DFT results

compound; system; functional; remark; result
YCl2⁻ + SiH3 dissociation channel of gas-phase Y(SiH3)Cl2⁻; -; ωB97M-V//ωB97X-D3(BJ); not checked against measurements; dissociation energy at 0 K 2.44 eV
transfer of CH3NCH2 from adsorbed Hf(CH3NCH2) to the Hf/N-terminated HfN(100) surface, leaving Hf*; -; r2SCAN+rVV10//rev-vdW-DF2; "this method puts whole depositions too far uphill; the program warned about an electronic state"; reaction energy (each species adsorbed separately) 1.04 eV
the transition state in the aqueous cleavage of the Si-O bond of Si(SiH3)3-OH (a cluster model of silicon) by HF with H3O⁺; "3 further explicit waters, etchant at 1 mol/L, its parts already together, direct path with no adduct; at this point: Si-F forms, Si-O breaks and 3 H transfers"; B3LYP-D4/C-PCM; -; "Si-O distance (bond to the leaving group) 1.821 Å; magnitude of the imaginary frequency 147 cm-1; Si-F distance (forming bond) 2.423 Å; angle between the forming bond and the bond to the leaving group 177 degrees"
the gas-phase reaction Si(vinyl)(OMe)3 → SiH(OMe)3 + C2H2; -; transition-state theory on ωB97M(2)//PBE0-D3(BJ); not checked against measurements; "log10 of the high-pressure rate constant in s⁻¹ (200 °C) -29.5; log10 of the high-pressure rate constant in s⁻¹ (300 °C) -22.0; log10 of the high-pressure rate constant in s⁻¹ (400 °C) -16.7"
dried amorphous SiO2 substrate with exposed, strained silicon sites and 1.4 × 10¹⁴ free OH groups per cm²; "C atom (in C3H9HfO3; bonded to 3 H and O; C-O 1.45 Å) of reacted Hf(OMe)4 (split into C3H9HfO3 (on O and Si) and CH3O (on Si)), adsorbed at an areal density of 0.69/nm²"; r2SCAN ΔSCF on r2SCAN+rVV10 geometries; "its lab check passed, but had no case like this; one small patch, and a learned potential made the glass; the surface is metastable, as it has a lower form; other products may be lower"; core-level C 1s binding energy (from the vacuum level of the adsorbate-free surface, calibrated to one measured line) 292.79 eV
SiI2N(C(CH3)(NCH3))(CH3)* → SiIN(C(CH3)(NCH3))(CH3)* + I* on the Si-terminated IrSi(011) surface (b < a < c); -; harmonic transition-state theory on r2SCAN+rVV10//rev-vdW-DF2; "the same calculation in rev-vdW-DF2 missed its lab check on barriers; no saddle, as the path falls straight to the products"; "log10 of the forward rate constant in s⁻¹ (200 °C) 11.2; log10 of the forward rate constant in s⁻¹ (300 °C) 11.3; log10 of the forward rate constant in s⁻¹ (400 °C) 11.4; log10 of the backward rate constant in s⁻¹ (300 °C, per site at unit coverages) 3.5"
gas-phase dissociative electron attachment e⁻ + RhH(chd) → Rh(chd)⁻ + H; chd: 1,3-cyclohexadiene; PBE0-D3(BJ)//ωB97X-D3(BJ); not checked against measurements; thermochemical threshold energy at 0 K 2.45 eV
clean Mo(110); "reaction Mo(PhEt)2 → C16H19Mo* + H* (by C-H scission; Mo(PhEt)2 = bis(ethylbenzene)molybdenum) at a full inhibitor layer of pyridine (bound by pyridine → C5H4N* + ½ H2; 4.6 per nm²), less one molecule per cell,, 1.54 nm² slab cell, gas phase at 10 Pa"; transition-state theory on rev-vdW-DF2//r2SCAN+rVV10; "not checked against measurements; a spectator ligand has slipped on or left its metal; with estimated vibrations"; "Arrhenius activation energy of the reaction from the adsorbed state (250 °C) 1.43 eV; log10 of the rate constant of the reaction from the adsorbed state in s⁻¹ (250 °C) -1.3; log10 of the reverse rate constant in s⁻¹ (250 °C) 1.3"
gaseous SnHMe; name: hydrido(methyl)tin; ωB97M-V without VV10//ωB97X-D3(BJ); -; dipole moment 0.56 D
amorphous InGaZnO4 of low density (4.75 g/cm³); "O atom (neighbours Zn at 1.94 Å (which has 4 O), Zn at 1.95 Å (4 O), Zn at 2.04 Å (4 O), In at 2.23 Å (3 O); 3.5 Å from the defect) at an O vacancy holding one H (charge -1; as H on metal; the missing O was bonded to 1 In, 1 Ga and 1 Zn; nearest metals In at 1.7 Å, Zn at 1.8 Å, Ga at 2.3 Å, In at 3.7 Å and In at 4.2 Å)"; HSE06 ΔSCF on r2SCAN geometries; "not checked against measurements; a learned potential made the glass; metals trap two of the electrons, and in HSE06 such forms are almost never as stable as charge +1; without the cell's charged background, about 0.2 eV higher per unit of positive charge"; core-level O 1s binding-energy shift (relative to its element's mean in the defect-free film) -0.34 eV
the reaction RuCp2* + O* → Ru(Cp)* + cyclo[CH(O)CHCHCHCH]* on Ru(10-15); -; harmonic transition-state theory on RPBE//rev-vdW-DF2; only an estimate, as no saddle converged; "log10 of the forward rate constant in s⁻¹ (200 °C, per site at unit coverages) -9.4; log10 of the forward rate constant in s⁻¹ (300 °C, per site at unit coverages) -5.7; log10 of the forward rate constant in s⁻¹ (400 °C, per site at unit coverages) -3.1; log10 of the backward rate constant in s⁻¹ (300 °C, per site at unit coverages) -9.9"
Al3Ti(110) slab with one B atom substituted at the Ti site 4.0 Å below its Al-terminated surface; structural relaxation displaces boron from the site; rev-vdW-DF2; -; "height of B above the clean surface's top atoms -2.66 Å; displacement of B from the lattice site 1.69 Å; distance from B to the nearest Al 2.18 Å; distance from B to the nearest Ti 2.21 Å; Bader charge of B -2.30 e; largest displacement of a host atom 0.38 Å"